cubic GaCoRuTa in F4̄3m, ε_biax = -2% in the (111) plane
functional: OFR2
volume per atom: 13.4 Å³ per atom

NbGeAs in P4/nmm
functional: DFT-LDA
calculated bandgap: 0.00 eV

monoclinic Sn₃HfO₈ in P2
functional: r2SCAN meta-GGA
calculated E_g (direct): 3.111 eV

Ba2RuCdO6 in Fm-3m
functional: HSE06 hybrid DFT
density of states within about 0.2 eV of the Fermi energy: 0.482 states/eV per atom
near-E_F spin polarization: 100 %
maximum local spin moment: 1.284 μ_B

tetragonal Mo₁₀B₄AsP in I422
functional: HSE06 hybrid DFT
volume per atom: 12.4 Å³ per atom

Ru3Rh2Co7 in P3m1
functional: BEEF-vdW
remark: doubtful: it includes the strain energy of another functional's geometry
formation energy: 0.10 eV atom⁻¹

triclinic FeCuBr₂I₂ in P1, ε_biax = +1% in the (001) plane
functional: r2SCAN meta-GGA
remark: doubtful
hole conductivity effective mass (directional harmonic mean): 2.497 mₑ

TaNbW6 in Amm2
functional: DFT (PBEsol)
remark: doubtful: it relaxed to a cell whose proportions differ from the given one's by over 8%
formation energy: -0.08 eV atom⁻¹

Ga2AlP2As in Pmm2
functional: AM05
remark: doubtful: it includes the strain energy of another functional's geometry
formation energy: -0.42 eV atom⁻¹

triclinic C₆H₅FN₂ in P1̄, at p = 6 GPa
functional: HSE06+D3(BJ)
remark: doubtful
electron effective mass: 3.16 mₑ

n-butane (C₄H₁₀)
functional: HISS
calculated bandgap: 9.23 eV

TiMnCrO6 in P312, +1.2% shear strain between [0001] and [1-100]
functional: HSE06 hybrid DFT
remark: not the ground state
total magnetic moment per atom: 0.56 μ_B/atom